C8H12O6P2 (P2_1/c) | r2SCAN | band gap Eg neglecting spin-orbit coupling (r2SCAN): 4.72 eV
BaAgCu2F8 (I-4) | r²SCAN+U | 4d-projected electron count per Ag site in the occupied bands: 9.6 | occupied Ag 4d band centre relative to EF: -1.78 eV | 5p-projected electron count per Ba site in the occupied bands: 6.0 | occupied Ba 5p band centre relative to EF: -10.42 eV | 3d-projected electron count per Cu site in the occupied bands: 9.1 | occupied Cu 3d band centre relative to EF: -3.61 eV
HfZnGe (I4/mmm) | r2SCAN | mean imaginary dielectric constant ε₂ due to interband transitions at wavelengths of 800 to 2500 nm: 23
BaCa2LaAg4 (R-3m) | r2SCAN | formation energy from the elements: -0.3 eV per atom
Mn2Si (Pnma) | r2SCAN | 3d-projected electron count per Mn site in the occupied bands: 5.9 | occupied Mn 3d band centre relative to EF: -2.29 eV | 3p-projected electron count per Si site in the occupied bands: 3.2 | occupied Si 3p band centre relative to EF: -4.25 eV
Fe5Si3O12 (Cc) | r²SCAN+U | mean net atomic charge of Fe from Bader analysis: 1.72 e | mean net atomic charge of Si from Bader analysis: 3.30 e | mean net atomic charge of O from Bader analysis: -1.54 e
CsNaNpCl6 (P-31c) | r²SCAN+U | formation energy from the elements: -2.2 eV per atom
Nb3NiAl3Si2 (P-62m) | r2SCAN | absolute value of the nuclear quadrupole coupling constant of nickel: 2.10 MHz | highest nuclear quadrupole resonance frequency of nickel: 1.05 MHz | main component Vzz of the EFG tensor at Al: -1.01 ×10²¹ V/m² | ηQ(Al): 0.01 | absolute value of the nuclear quadrupole coupling constant of aluminum: 3.59 MHz | highest nuclear quadrupole resonance frequency of aluminum: 1.08 MHz
La2RhPtSi4 (Amm2) | r2SCAN | N(EF) with SOC: 0.47 per eV per atom | binding energy per atom relative to free atoms (SOC included): 5.56 eV per atom
Ni9SnGe2 (P4/mmm) | r2SCAN | bare Drude plasma energy: 1.92 eV | minimum unscreened plasma energy over polarizations: 1.78 eV | ħω of the lowest plasmon: 17.63 eV | plasmonic quality factor −ε1/ε2 at 633 nm: 0.66 | solar absorptivity of the opaque material: 33 % | visible light transmittance of a 10 nm film: 22 %
C11H18N2Sn (P-1) | r²SCAN+rVV10 | energy offset between the first and second valence bands: 0.08 eV
FrAtCl2 (R-3m) | r²SCAN+rVV10 | density-of-states mass of conduction electrons: 1.7 m_e | effective density of states for electrons at T = 300 K: 5.7e+19 cm⁻³ | E_CB2 − E_CB1: 3.06 eV | hole effective mass mh*: 1.5 m_e | hole DOS effective mass: 3.6 m_e | hole effective density of states (Nv) at 300 K: 1.7e+20 cm⁻³
TiRhPdSn (I-4m2) | r2SCAN | volume-normalized absorption cross section of a small nanosphere in water (400–700 nm): 10 μm²/μm³ | volume-normalized absorption cross section of a small nanosphere in water (700–1350 nm): 4.4 μm²/μm³
SrCo2Si (R-3m) | r2SCAN | magnetization M: 0.0 μB per atom
Ca2CuZn2P3 (P63/mmc) | r2SCAN | shear modulus μ: 52.8 GPa | Young modulus: 129 GPa | Poisson's ratio: 0.22 | theoretical density: 4.07 g/cm^3 | bulk modulus under hydrostatic loading: 75.7 GPa | universal anisotropy factor AU: 0.28
RbCuTiSe2S (Cmcm) | r2SCAN | average Bader volume of Rb: 26.2 Å³ | average Bader volume of Cu: 12.6 Å³ | average Bader volume of Ti: 9.8 Å³ | average Bader volume of Se: 31.9 Å³ | average Bader volume of S: 24.2 Å³